Fm-3m Pd(111) on C2/m HgCdO2(100) by r2SCAN+rVV10 (remark: this method failed a lab check: work of separation) → interface separation energy 1.53 J/m^2
Pt(111) on a TiGe2(111) substrate by r2SCAN+rVV10 → interface separation energy 3.60 J/m^2, minimum atom–atom distance between film and substrate 2.31 Å, work function difference (film minus the substrate) 1.34 eV
Bi2GeTe4(0001) on a HfO2(010) [Pbca] substrate by r2SCAN+rVV10 → interface separation energy 0.395 J/m^2, minimum atom–atom distance between film and substrate 2.94 Å, interfacial dipole shift -0.555 eV
SrMg2As2(0001) on a Cs2PbCl6(111) substrate by r2SCAN+rVV10 → interface separation energy 1.12 J/m^2, minimum atom–atom distance between film and substrate 2.31 Å, interfacial dipole shift -2.70 eV
F-43m GaAs(100) on Pm-3m PbTiO3(100), fit 2 by r2SCAN+rVV10 → interface separation energy 1.22 J/m^2, minimum atom–atom distance between film and substrate 1.88 Å, interfacial dipole shift 0.430 eV
LaOCl(001) on a CuInSe2(101) substrate by r2SCAN+rVV10 → interface separation energy 0.162 J/m^2, minimum atom–atom distance between film and substrate 3.27 Å, interfacial dipole shift -0.0772 eV
C2/c CaGa4O7(110) on R-3m Ge4As2Te7(0001) by r2SCAN+rVV10 → interface separation energy 0.541 J/m^2, minimum atom–atom distance between film and substrate 2.56 Å, interfacial dipole shift 0.583 eV
KHoS2(0001) on an AgAlSe2(110) substrate, lattice match 2 by r2SCAN+rVV10 → interface separation energy 0.234 J/m^2, minimum atom–atom distance between film and substrate 3.21 Å, interfacial dipole shift -2.00 eV
YSb(100) on a NdSb(100) substrate by r2SCAN+rVV10 → interface separation energy 1.47 J/m^2, minimum atom–atom distance between film and substrate 3.13 Å, work function difference (film minus the substrate) 0.123 eV
Nb3Te4(10-10) on an InSb(110) substrate by r2SCAN+rVV10 (remark: this method failed a lab check: work of separation) → interface separation energy 0.774 J/m^2
Mg(0001) on a La4Ti3O12(0001) substrate by r2SCAN+rVV10 (remark: this method failed a lab check: work of separation) → interface separation energy 0.845 J/m^2
P6422 TaSi2(10-11) on R-3m Sr2NI(11-20), fit 3 by r2SCAN+rVV10 (remark: this method failed a lab check: work of separation) → interface separation energy 1.42 J/m^2